Within r²SCAN, the (001) surface of ZrMoO₅ (C2/c, monoclinic) (terminated by half a plane of Zr over O) is found to have a theoretical band gap energy at the crystal face of 2.49 eV.
The (110) surface of Zn₂WO₄ (C2/c, monoclinic) (terminated by Zn over O) was studied in r2SCAN+U, where its theoretical band gap energy at the crystal face equals 1.48 eV.
The (011) surface of Y₃RuO₇ (C222₁, orthorhombic) (terminated by O over 2 O) was studied in r²SCAN, where its theoretical band gap energy at the crystal face equals 0.55 eV.
Within r2SCAN+rVV10, the (110) surface of tetragonal thallium monosulfide (I4/mcm, tetragonal) (terminated by half a plane of Tl over S) is found to have a theoretical band gap energy at the crystal face of 0.60 eV.
Within r2SCAN+rVV10, the (001) surface of Ba₂OTe (P4/nmm, tetragonal) (terminated by Ba over Te) is found to have a theoretical band gap energy at the crystal face of 2.10 eV.
Within r²SCAN, the (010) surface of calcium acid pyrophosphate (C2/c, monoclinic) (terminated by 2 H over 2 O and 2 O) is found to have a theoretical band gap energy at the crystal face of 6.08 eV.
Within r²SCAN, the (010) surface of SrGa2O4 (P21/c) (ending in O over 2 O) is found to have a theoretical band gap energy at the crystal face of 2.29 eV.
Within r2SCAN+rVV10, the (100) surface of BaS3 (P-421m) (ending in S over BaS) is found to have a theoretical band gap energy at the crystal face of 1.41 eV.
The (011) surface of strontium orthosilicate (Fddd, orthorhombic) (terminated by Sr over O) was studied in r²SCAN, where its theoretical band gap energy at the crystal face equals 3.93 eV.
Within r2SCAN+U, the (011̄8) surface of gaspéite (nickel carbonate) (terminated by O over NiCO) is found to have a theoretical band gap energy at the crystal face of 2.55 eV.
The (101) surface of RbF·H₂O (Pnma, orthorhombic) (terminated by F over RbH₂) was studied in r²SCAN, where its theoretical band gap energy at the crystal face equals 5.90 eV.
Within r²SCAN, the (001) surface of GdNbO4 (I41/a) (ending in 2 O over GdNb) is found to have a theoretical band gap energy at the crystal face of 4.20 eV.
Within r²SCAN, the (110) surface of GaRuSbO6 (P42nm) (ending in O (out of 3 O) over 2 O (out of 3 O) and Ga2Ru2Sb2O6) is found to have a theoretical band gap energy at the crystal face of 0.36 eV.
Within r²SCAN, the (001) surface of orthorhombic perovskite lanthanum gallate (terminated by 2 O over O) is found to have a theoretical band gap energy at the crystal face of 3.17 eV.
Within r²SCAN, the (001) surface of YAg₃P₂S₈ (C2/c, monoclinic) (terminated by P over 2 S and S) is found to have a theoretical band gap energy at the crystal face of 1.54 eV.
The (110) surface of sodium chloride (terminated by NaCl over NaCl) was studied in r²SCAN, where its theoretical band gap energy at the crystal face equals 5.21 eV.
The (010) surface of SrY₂RhO₆ (P2₁/c, monoclinic) (terminated by O over O, O and Y) was studied in r²SCAN, where its theoretical band gap energy at the crystal face equals 0.37 eV.
Within r²SCAN, the (100) surface of Ag₅(PO₄)Te (P4/nmm, tetragonal) (terminated by 2 Ag over O) is found to have a theoretical band gap energy at the crystal face of 0.73 eV.
The (010) surface of Cs₃NaPt₂(CN)₈·3H₂O (C2/c, monoclinic) (terminated by Cs (out of CsH₂) over Pt₂C₈N₆, 2 N, 2 H (out of CsH₂) and 4 H) was studied in r2SCAN+rVV10, where its theoretical band gap energy at the crystal face equals 2.33 eV.
Within r²SCAN, the (011) surface of ScVO2(SeO3)2 (P21/c) (ending in half a plane of O over Se, O, O, half a plane of O and ScO) is found to have a theoretical band gap energy at the crystal face of 2.78 eV.
Within r2SCAN+rVV10, the (110) surface of In₂TeS₄ (I4/m, tetragonal) (terminated by half a plane of Te over S) is found to have a theoretical band gap energy at the crystal face of 1.85 eV.
Within r2SCAN+rVV10, the (100) surface of tin monosulfide (P2₁2₁2₁, orthorhombic) (terminated by Sn over Sn and S) is found to have a theoretical band gap energy at the crystal face of 1.49 eV.
The (101) surface of Cu2BeGeS4 (I-42m) (ending in half a plane of Be over S) was studied in r²SCAN, where its theoretical band gap energy at the crystal face equals 0.69 eV.
Within r²SCAN, the (102) surface of Sc₂GeS₄ (Pnma, orthorhombic) (terminated by Ge over 2 S) is found to have a theoretical band gap energy at the crystal face of 0.85 eV.